Simulation summary

With DFT-PBEsol, we obtain for yttrium-doped wurtzite GaN (8.33% of cation sites) (σ = 0, Ga44Y4N48 SQS (one configuration), homogeneous P reversal, wurtzite → h-BN-like → inverted wurtzite) (remark: the same calculation in r2SCAN+rVV10 missed its lab check; real films switch at far lower fields) an intrinsic coercive field for forward switching, from the steepest slope of the energy path of 34.6 MV/cm and an intrinsic Ec from the steepest slope of the path (backward) of 34.5 MV/cm.
Calculations on a vacancy of O next to interstitial H in wurtzite ZnO [P63mc] (net spin 1 μB at charge +2 and 0 μB at charge +1, in a metastable form at charge +1) with HISS + one-dimensional multiphonon theory with HSE06 coupling (remark: one charge is never the lowest (negative U); the pair isn't bound at some charges; other routes probably dominate; such values missed their lab check badly, and real capture can be far faster) yield a hole-capture cross section of the +1 charge state at room temperature, direct multiphonon process of 2.9e-20 cm².
Calculations on an O atom (bonded to 1 In and 3 Zn; 2.54 Å from the defect) at an O vacancy (charge +2; the missing O was bonded to 1 In and 3 Zn; nearest metals Zn at 2.0 Å, Zn at 2.3 Å, In at 2.4 Å, Zn at 2.6 Å and Zn at 3.3 Å) in non-crystalline In–Ga–Zn oxide with [In]:[Ga]:[Zn] = 1:1:4 with DFT-r2SCAN (remark: not checked against measurements; a learned potential made the glass; without the cell's charged background, about 0.2 eV higher per unit of positive charge; with the core hole its sign may differ) yield an initial-state O 1s core-level binding energy shift relative to the O average in the defect-free film of 0.74 eV and an initial-state chemical shift of the O 1s XPS binding energy from the same atom's defect-free value of 0.80 eV.
With HSE06 (partly with r²SCAN force constants) + T-matrix and Boltzmann transport, we obtain for Sb on Ga's site in β-Ga2O3 [C2/m] (octahedral Ga site, neutral, 1e20 defects/cm³) (remark: the same calculation in r2SCAN missed its lab check) an average phonon-defect relaxation rate 1/τ at 1.5 THz, mass mismatch only of 0.29 ns⁻¹, an average phonon-defect relaxation rate 1/τ at 2 THz, mass mismatch only of 1.3 ns⁻¹, an average phonon-defect relaxation rate 1/τ at 3 THz, mass mismatch only of 14 ns⁻¹, an average phonon-defect relaxation rate 1/τ at 4 THz, mass mismatch only of 31 ns⁻¹ and an average phonon-defect relaxation rate 1/τ at 6 THz, mass mismatch only of 16 ns⁻¹.
With PBE0-D3(BJ)//ωB97X-D3(BJ), we obtain for gaseous Ni(C2H4) (name: (ethylene)nickel) (remark: not checked against measurements; more diffuse functions might bind the anion more) an AEA of 0.31 eV and a negative-ion vertical detachment energy of 0.29 eV.
Calculations on an isolated Cr⁰–Rh⁰ atom pair (lowest-lying state found, unrestricted orbitals) with scalar-relativistic r²SCAN yield a twice the total spin projection (2S_z) at 1.2 Å of 3, a twice the total spin projection (2S_z) at 1.3 Å of 3, a twice the total spin projection (2S_z) at 1.4 Å of 3, a twice the total spin projection (2S_z) at 1.5 Å of 3 and a twice the total spin projection (2S_z) at 1.6 Å of 3.
With r²SCAN+rVV10, we obtain for yttrium-doped wurtzite Al0.75Sc0.25N (8.33% of cation sites) (film orientation (0001), -3% biaxial strain, Al32Sc12Y4N48 simulation cell, one quasi-random structure) (remark: not checked against measurements) an ε⊥^S (static, E ⊥ c) of 9.50 and an ε∥(0) for E ∥ c at fixed strain of 11.73.
With DFT-HSE06, we obtain for an O vacancy in a stack of amorphous Al2O3 between W(110) electrodes with 6.2 more O per nm² (1.4 Å from the electrode's outer plane at interface 2, at a site bonded to 1 Al + 3 W, 8.8×10¹³ per cm²) (remark: one site in one model; not checked against measurements) a defect formation energy at the electrode Fermi level, referenced to O2 molecules of 4.00 eV, an O scavenging energy, site to electrode interstitial (negative if favorable) of 4.76 eV and an energy to move O from this site to the nearer interface (negative if favorable) of 0.11 eV.
Calculations on W on Ge's site in alpha-GeTe [R3m] with r²SCAN+rVV10 (remark: this charge state isn't settled) yield a Q_Bader(W), q = +1 of 0.86 e and a Q_Bader(W), q = -2 of 0.56 e.
With r²SCAN+rVV10, we obtain for a Zn atom (bonded to 2 C) of gaseous dimethylzinc (ZnMe2) (isolated gas-phase molecule) an internuclear distance of the zinc-carbon bond of 1.91 Å.
With DFT-r2SCAN, we obtain for F_i in amorphous InGaZnO4 with a low mass density of 4.75 g/cm³ (-1 charge state, F as fluoride coordinated to two In atoms at 2.26 and 2.28 Å) (remark: a learned potential made the glass) a highest defect-mode frequency in the harmonic, fixed-host approximation of 301 cm^-1 and a net Bader charge of that fluorine atom of -0.81 e.
Calculations on the elementary step Ti(CH3)Cl3* + AlI2* → Ti(CH3)Cl2* + AlClI2* on the Al-terminated (110) surface of γ-TiAl with harmonic transition-state theory on rev-vdW-DF2 (remark: this method missed its lab check on barriers) yield a log10 of the forward rate constant in s⁻¹ at 200 °C, per site at unit coverages of 8.4, a log10 of the forward rate constant in s⁻¹ at 300 °C, per site at unit coverages of 9.2, a log10 of the forward rate constant in s⁻¹ at 400 °C, per site at unit coverages of 9.8 and a log10 kb (s⁻¹ per site, unit coverages) at 300 °C of 12.0.